First-principles data

## gallium aluminum chromium sulfide (GaAl2CrS6) (space group C2/c)
r2SCAN meta-GGA results
effective mass m_n* for electrons 9° away from the c axis: 1.1 m_e
effective mass of electrons along the crystallographic b axis: 1.6 m_e
effective electron mass at 9° to the a* axis: 2.0 m_e

## LuBr2Cl (space group C2)
r2SCAN+rVV10 results
effective mass of electrons along the crystallographic b axis: 0.68 m_e
effective mass of electrons at an angle of 4° to [101]: 0.84 m_e
effective mass of electrons at an angle of 6° to [10−1]: 2.2 m_e

## cesium yttrium plutonium selenide (Cs3Y2PuSe6) (space group C2/m)
r2SCAN+rVV10 results
effective electron mass at 7° to the a* axis: 12 m_e
effective mass of electrons along the crystallographic b axis: 13 m_e

## CsIrO4 (space group C2/c)
r2SCAN meta-GGA results
effective mass m_n* for electrons 10° away from the c axis: 7.0 m_e
effective electron mass at 10° to the a* axis: 11 m_e

## C24H26Cl2CoN4O16 (space group P-1)
r2SCAN+rVV10 results
effective mass of electrons along the crystallographic b axis: 2.0 m_e
electron effective mass along a direction 3° from the reciprocal axis c*: 16 m_e

## zirconium tungsten oxide (ZrWO4) (space group I41/amd)
r2SCAN+U results
electron eff. mass (ab plane): 1.1 m_e
c-axis electron effective mass: 2.3 m_e

## rubidium lithium lutetium oxide (RbLiLu2O4) (space group Cmcm)
r2SCAN meta-GGA results
effective electron mass in the a direction: 0.39 m_e
effective mass of electrons along the crystallographic b axis: 1.0 m_e
c-axis electron effective mass: 1.4 m_e

## Y3CuGeSe7 (space group P63)
r2SCAN meta-GGA results
electron eff. mass (ab plane): 0.71 m_e
c-axis electron effective mass: 0.34 m_e